We ran HSEsol on Y3Bi2S(10-10) [P-3m1] (14.6 Å thick layer) and found that its theoretical E_gap is 0.00 eV.
We ran PBEsol on AgAu3Sn [C2/c] (remark: without LO-TO splitting) and found that its highest Γ-point phonon frequency is 147 cm-1.
When ordered Hf0.75Zr0.25Se3 [Cm] is calculated with rVV10, the HfSe3–ZrSe3 mixing energy (P21/m endmembers as reference) is -0.006 meV per atom.
We ran r²SCAN on Mg3Au2Zn4 [C2/m] and found that its near-Fermi-level density of states (DOS, window half-width ≈ 0.4 eV) is 0.297 states/eV per atom.
We ran r2SCAN+SOC on VRu2Zn [Fm-3m] and found that its near-Fermi-level density of states (DOS, window half-width ≈ 0.4 eV) is 0.784 states/eV per atom.
We ran PET-OMat-S (machine-learned potential) on the point defect C_{N}× (site 2 of 3) in Ti4V2C3N3 [P3m1] (vs. pure elements, 48 atoms/cell) and found that its formation energy is 1.67 eV.
When the point defect Zn_{Ga} (site 1 of 2) in Sc3GaO6 [R-3] (1 out of 4) is calculated with r2SCAN+rVV10, the ΔE_sub is 3.36 eV.
We ran PBEsol on NiSi(100) [Pmmn] (5.9 Å thick layer) and found that its E_vac − EF is 4.99 eV. As measured, NiSi (Pnma) has a work function of 4.82 eV.
We ran r²SCAN on O substituting for F (site 2 of 2) in LiVF6 [C2/m] (4.17% O) and found that its theoretical gap between the highest occupied and lowest unoccupied levels is 1.771 eV.
We ran r²SCAN on the point defect Pt_{S}× in La6PtSe3S2 [P-1] (36-site supercell) and found that its near-Fermi-level density of states (DOS, window half-width ≈ 0.4 eV) is 0.636 states/eV per atom.
When ZrPdAs [P63/mmc] is calculated with HSE06, the theoretical gap between the highest occupied and lowest unoccupied levels is 0.000 eV.
We ran PBEsol+D3(BJ) on ordered Si0.5Ge0.5O2 [Cmmm] and found that its theoretical widest band gap in the vicinity of the Fermi level is 2.928 eV and its theoretical gap between the highest occupied and lowest unoccupied levels is 2.928 eV.
We ran LDA on GaNbO4(010) [Pnc2] (9.3 Å thick layer) and found that its ionization potential (IP) is 8.97 eV.
When MgRhSi2(010) [Cmcm] (13.4 Å thick layer) is calculated with LDA, the E_vac − EF is 3.93 eV.
We ran OFR2 on the point defect Sr_{Ba} in BaZrSiO5 [C2/c] (1 out of 4) and found that its theoretical widest band gap in the vicinity of the Fermi level is 4.116 eV and its theoretical gap between the highest occupied and lowest unoccupied levels is 4.116 eV.
When the point defect Va_{Se}× in LiCd2AlSe4 [I-4] (40-site supercell) is calculated with HSE06, the theoretical widest band gap in the vicinity of the Fermi level is 2.467 eV and the theoretical gap between the highest occupied and lowest unoccupied levels is 2.467 eV.